According to r²SCAN, Ir1 O12 Sc1 W2 Y2 (P2$_1$) has a bulk modulus of 174 GPa. According to r²SCAN, Ir1 Li3 Mg2 (R$\bar{3}$m) has a bulk modulus of 56 GPa. At the r²SCAN level, Al7 Cu1 Zr4 (P$\bar{3}$m1) shows a bulk modulus of 123 GPa. At the r2SCAN+D4 level, C2 Hf3 Te2 (R$\bar{3}$m) shows a bulk modulus of 66 GPa. At the r2SCAN+U level, Fe2 O4 Si1 (R$\bar{3}$) shows a bulk modulus of 122 GPa. In the lab, Fe2 O4 Si1 (spinel, Fd-3m) shows a bulk modulus of 197 GPa (pressure derivative assumed 4, static compression XRD). According to r²SCAN, ordered Ba$_{0.2}$Ca$_{0.8}$O (R$\bar{3}$m) has a bulk modulus of 105 GPa. At the r²SCAN level, Ag1 Au1 Pt4 (P3m1) shows a bulk modulus of 209 GPa. According to r2SCAN+U, Mg3 Ni1 O8 (R$\bar{3}$) has a bulk modulus of 152 GPa. At the r²SCAN level, B2 Cd1 Hg3 In2 O10 (Pbam) shows a bulk modulus of 112 GPa. According to r²SCAN, Ca2 O10 Pb1 Si2 Sn1 (P$\bar{1}$) has a bulk modulus of 117 GPa. At the r²SCAN level, Al4 As4 Mg1 Te2 Zn1 (Pmn2$_1$) shows a bulk modulus of 62 GPa. At the r²SCAN level, Au1 Nb3 (P4/nmm) shows a bulk modulus of 182 GPa. At the r²SCAN level, Ba3 Nb1 O13 Sc4 Sr2 (P4/mmm) shows a bulk modulus of 131 GPa. According to r2SCAN+rVV10, ZrTi2C3 (P-3m1) has a bulk modulus of 251 GPa. At the r2SCAN+rVV10 level, Cs1 Hf1 O24 Pb10 Sc1 (Cm) shows a bulk modulus of 81 GPa. According to r2SCAN+rVV10, Cl1 Cu4 Se1 Te2 (I$\bar{4}$2m) has a bulk modulus of 62 GPa.